First-principles data

r2SCAN+rVV10 gives RbCaAs (Pnma) a bulk modulus B0 of 30 GPa.